First-principles data

Compound, Space group, Case, Theory, Remark, Result
gaseous FeI(CO)3⁺, -, "quintet, cation of: tricarbonyliodoiron", ωB97M-V//ωB97X-D3(BJ), a ground state's spin is unsure, electronic energy of the triplet relative to the quintet 0.32 eV
amorphous InGaZnO_x (In/Ga/Zn molar ratio 1/1/4), -, "H atom (neighbours Zn at 1.64 Å (which has 2 O), Zn at 1.71 Å (4 O); nearest O at 2.57 and 2.82 Å) at an O vacancy holding one H (charge -1; as H on metal; the missing O was bonded to 4 Zn; nearest metals Zn at 1.1 Å, Zn at 1.6 Å, Zn at 2.2 Å, Zn at 3.2 Å and Zn at 3.3 Å)", r2SCAN meta-GGA, "such values missed their lab check, which had only other elements; a learned potential made the glass; metals trap two of the electrons, and in HSE06 such forms are almost never as stable as charge +1; includes a lasting rearrangement of the glass", quadrupole coupling C_Q of ²H 0.066 MHz; field-gradient asymmetry η 0.39
zinc blende ZnO with Be on 25% of the cation sites, -, "stress-free, one quasi-random Zn36Be12O48 cell", HSE06 on r²SCAN+rVV10 geometries, not checked against measurements, energy relative to the wurtzite phase 18.6 meV per formula unit
"dissociation of [Pb(NO₃)(H₂O)₄]⁺ into [Pb(NO₃)(OH)(H₂O)₂], H₂O and H⁺ in water", -, "ligand, in any protonation state: nitrate", ωB97M-V/C-PCM//B3LYP-D4 with no outer waters and a literature proton hydration energy, the same calculation in ωB97M-V/SMD missed its lab check, pKa at 25 °C -0.1
α-cristobalite SiO2(101) with 4.9 single silanols per nm², -, "surface O atom (bonded to Si, and to Mo of the adsorbate; 0.3 Å below the adsorbate-free surface's top heavy atom) beside the adsorbed product of the step O-MoCl4* + iPrOH → O-MoCl3(OiPr)* + HCl (earlier: MoCl5 binds at O-H and loses Cl as HCl), coverage 0.61 per nm²", HSE06 ΔSCF on r²SCAN+rVV10 geometries, "its lab check passed, but had no case like this; the product may have lower forms", "core-level O 1s binding energy (from the vacuum level of the adsorbate-free surface, calibrated to one measured line) 537.28 eV; core-level O 1s binding-energy shift (relative to the substrate's own line) -0.67 eV"
"monoclinic β polymorph of Ga₂O₃ (C2/m) with Ga-site B doping (site fraction 8.33%, dopant density 3.2×10²¹/cm³)", -, "neutral impurity under periodic boundary conditions, site surrounded by 4 O, cell held at the undoped r2SCAN lattice, without spin-orbit coupling", HSE06 on r²SCAN geometries, not checked against measurements; other states lie between the host-like edges, theoretical gap between the doped cell's filled and empty bands (at the sampled k-points) 4.244 eV
monoclinic hafnium oxide, P2₁/c, "vacancy–Al defect pair (v_{O}–Al_{Hf}), most favourable atomic arrangement for each defect charge", HSE06 hybrid DFT, not checked against measurements, transition level above valence band (+1/0) 4.29 eV; pressure coefficient of the transition level's height above the valence band (+1/0) 3 meV/GPa; pressure coefficient of the transition level's depth below the conduction band (+1/0) -3 meV/GPa
amorphous In-Zn oxide (In:Zn = 1:3), -, "In atom (bonded to 5 O and 1 H; to 5 O without the defect; 2.20 Å from the defect) at interstitial H (charge -1; as H on metal; nearest metals Zn at 1.6 Å, Zn at 1.8 Å, In at 2.2 Å, Zn at 2.6 Å and Zn at 3.4 Å)", r2SCAN meta-GGA, "such values missed their lab check, which had only other elements; a learned potential made the glass; usually not the lowest form at this charge; includes a lasting rearrangement of the glass; the sign means little, as η is near 1", quadrupole coupling C_Q of ¹¹⁵In 159 MHz; field-gradient asymmetry η 0.97
bare Cu(111), -, "surface Cu atom (bonded to 9 Cu, and to Cl of the adsorbate; level with the adsorbate-free surface's top heavy atom; one of 3 alike) beside reacted SiMe2Cl2 (split into C2H6ClSi (on Cu) and Cl (on Cu)), coverage 1.14 per nm²", r²SCAN ΔSCF on r²SCAN+rVV10 geometries, "its lab check passed, but had no case like this; other products may be lower", "core-level Cu 2p3/2 binding energy (from the Fermi level, calibrated to one measured line) 932.60 eV; core-level Cu 2p3/2 binding-energy shift (relative to the substrate's own line) -0.20 eV; initial-state part of the Cu 2p3/2 shift (relative to the substrate's own line) -0.33 eV; final-state (screening) part of the Cu 2p3/2 shift (relative to the substrate's own line) 0.13 eV"
binding of C₂H₃O₂⁻ to [Cu(C₂H₃O₂)(H₂O)] in water to give [Cu(C₂H₃O₂)₂]⁻ and H₂O, -, "ligand, in any protonation state: acetate", r²SCAN-D4/SMD//B3LYP-D4 with 12 explicit outer waters, the same calculation in ωB97M-V/SMD missed its lab check; the method's mean absolute error on like measurements is 1.9 log units, log10 of the binding constant at 25 °C 0.2
gas-phase reaction AlF3 + NH3 → AlF2(NH2) + HF, -, -, r²SCAN-D4//PBE0-D3(BJ), not checked against measurements, reaction enthalpy at 298 K 76.0 kJ/mol
"hydroxylated rutile SnO2(110), with 4.7 terminal OH and 4.7 bridging OH per nm², after replacing 4.7 OH per nm² by F", -, "removal of one surface atom as SnF4(g), simulation cell with a 1.29 nm² cross-section parallel to the surface", r²SCAN+rVV10, not checked against measurements; an upper bound; sensitive to the slab's thickness, "removal energy (at the easiest site found, with any ligands taken from the surface) 8.97 eV"
amorphous InGaZnO_x (In/Ga/Zn molar ratio 2/2/1), -, "O atom (bonded to 3 Ga; 3.15 Å from the defect) at interstitial H (charge -1; as a hydroxyl; nearest metals Ga at 2.4 Å, Zn at 2.6 Å, Zn at 2.6 Å, In at 2.8 Å and Ga at 2.9 Å)", r2SCAN meta-GGA, "such values missed their lab check; a learned potential made the glass; it may ionize in a larger cell; metals trap two of the electrons, and in HSE06 such forms are almost never as stable as charge +1", quadrupole coupling C_Q of ¹⁷O 4.67 MHz; field-gradient asymmetry η 0.42
zincblende SiGe, F4̄3m, "Mn on the Si site, alloy with ordered site occupancy, spin-only moment 2 μ_B at charge state +1, 3 μ_B at charge state 0", HISS, may be a broken-symmetry spin state, mass-weighted displacement ΔQ between the charge states (+1/0) 1.67 amu^½ Å; largest displacement of an atom between the charge states (+1/0) 0.06 Å
OH-terminated amorphous Al₂O₃ (7.2 OH nm⁻²), -, "reaction O-[C3H9Si]* + Mo(NtBu)2(NMe2)2 → O-Mo(NtBu)2(NMe2)* + [C3H9Si]NMe2 (Mo(NtBu)2(NMe2)2 = bis(tert-butylimido)bis(dimethylamido)molybdenum) at a full inhibitor layer of (dimethylamino)trimethylsilane (bound by SiMe3(NMe2) + H* → SiC3H9* + C2H7N; 2.7 per nm²), less one molecule per cell,, cell footprint 1.11 nm²", rev-vdW-DF2//r²SCAN+rVV10, not checked against measurements; one patch of a glass that a learned potential made; the slab has a lower form, transition-state energy (relative to the separated reactants) 0.74 eV; reaction energy (from the separated reactants to the adsorbed products) 0.30 eV; reaction energy (from the separated reactants to the separated products) 0.03 eV
nickel atom replacing tungsten in a free-standing 2H-WS₂ monolayer, -, -, r²SCAN+rVV10 + spin-orbit coupling, such values missed their lab check, transition level above valence band (+1/0) 0.01 eV; transition level below conduction band (+1/0) 1.70 eV; transition level relative to the vacuum level (+1/0) -5.71 eV; transition level above valence band (0/-1) 1.13 eV; transition level below conduction band (0/-1) 0.58 eV; transition level relative to the vacuum level (0/-1) -4.59 eV
Pca2₁ ZrO₂ with 12.5% Sn on the cation sites, -, "stress-free cell, one SQS of composition Zr₂₈Sn₄O₆₄, uniform +P to -P reversal, polar ↔ spacer layers", r²SCAN+rVV10, this method missed its lab check; another path to the same state is lower; real films switch at far lower fields, intrinsic coercive field from the path's steepest slope (forward) 10.5 MV/cm; intrinsic coercive field from the path's steepest slope (backward) 10.5 MV/cm
gas-phase reaction AsH2(NHMe) → AsH + MeNH2, -, -, transition-state theory on ωB97M-V//PBE0-D3(BJ), not checked against measurements; the products need a change of spin, log10 of the high-pressure rate constant in s⁻¹ (200 °C) -8.0; log10 of the high-pressure rate constant in s⁻¹ (300 °C) -4.3; log10 of the high-pressure rate constant in s⁻¹ (400 °C) -1.6
reaction HF + GaCl₂(NH₂)(H₂O) → NH₃ + GaFCl₂(H₂O) in aqueous solution, -, "1 M in pure H2O, no dissociation, no explicit solvent waters", ωB97M-V/SMD//B3LYP-D4, checked against only a few measurements; the continuum hydrates HF too weakly, Gibbs energy of reaction at 25 °C 14.8 kJ/mol; electronic energy of reaction 19.9 kJ/mol
SiO2 on Si0.5Ge0.5(001) strained to Si, -, Si atom (bonded to 4 O at 1.61 to 1.63 Å; 1.2 Å into the amorphous SiO2 from the interface) in a stack, r²SCAN ΔSCF on HSE06 geometries, atoms' shifts narrowly missed their lab check; one small model of the interface; the alloy is an ordered stand-in; the frozen core made Si's shifts 12% too large in test molecules; includes this model's interface dipole, core-level Si 2p binding-energy shift (relative to the mean line inside the Si0.5Ge0.5) 3.85 eV
gaseous Pb(NEtMe)2, -, -, PBE0-D3(BJ), -, Pb-N distance (centre to ligand) 2.139 Å; intrinsic atomic orbital charge on the central Pb 0.66 e; Bader charge on the central Pb 1.00 e
an isolated pair of neutral Na and Rb atoms, -, "lowest electronic state found, spin-unrestricted", scalar-relativistic LDA, unlike r2SCAN's, net number of unpaired spins (0.8 Å apart) 0.00
Si3Ge (P-4m2) with P on 3.12% of the Ge sites (3.8×10²⁰ cm⁻³), -, "ordered alloy, periodic array of neutral dopants, at the undoped r2SCAN lattice, no spin-orbit coupling", r2SCAN meta-GGA, not checked against measurements, "dopant scattering potential for electrons (rms matrix element times cell volume, between states 0.57 Å⁻¹ apart and 0.21 eV from the band edge) 3 eV Å³"
HZO (HfZrO₄), Pc, "vacancy–vacancy defect pair (v_{O}–v_{Hf}), polar orthorhombic phase, Hf and Zr in alternate (001) planes, charge -3, spin 1/2, on the O site with 2 Hf and 1 Zr at a mean 2.11 Å, about C1 symmetry, nucleus: Zr with 6 O at 2.02 to 2.28 Å, with the most spin", HSE06 hybrid DFT, "hardly checked against measurements for such a metal; much of the isotropic part may be the PAW potential's error; the isotropic part is numerically unsure by about 3 MHz; the orbital term is left out, and may be large; the isotropic part lacks core polarization", principal ⁹¹Zr hyperfine value (smallest in size) -104 MHz; principal ⁹¹Zr hyperfine value (middle in size) -115 MHz; principal ⁹¹Zr hyperfine value (largest in size) -150 MHz